First-principles data

- Mn3B4 (#71): DFT (LDA) net moment 0.87 μB/atom
- Rb2NaRuF6 (Fm-3m), (110) surface, 6.0 Å film: r2SCAN+D3(BJ) net moment 0.10 μB/atom
- LiMnZrS4 (#74): BEEF-vdW net moment 0.57 μB/atom
- CoPd3 (P4/mmm): DFT (PBEsol) net moment 0.72 μB/atom; vs experimental value: CoPd3 (phase not stated): saturation moment per atom 0.84 μB